La2Pd3PtAgGa3 (#8)
functional: mBEEF
remark: doubtful: it includes the strain energy of another functional's geometry
mixing energy relative to La2Pd4AgGa3 and La2Pt4AgGa3 in the P-4m2 structure: -4.664 meV atom⁻¹